Computed values

amorphous InGaZnO4 of low density (4.75 g/cm³), O atom (bonded to 1 In, 1 Ga and 2 Zn; 3.26 Å from the defect) at an O vacancy holding one H (charge -1; as H on metal; the missing O was bonded to 1 In, 2 Ga and 1 Zn; nearest metals Ga at 1.9 Å, Ga at 2.2 Å, In at 2.3 Å, Ga at 2.9 Å and Zn at 3.0 Å)
functional: HSE06 on r2SCAN geometries
remark: such values missed their lab check; a learned potential made the glass; metals trap two of the electrons, and in HSE06 such forms are almost never as stable as charge +1; the sign means little, as η is near 1
C_Q(¹⁷O): -1.95 MHz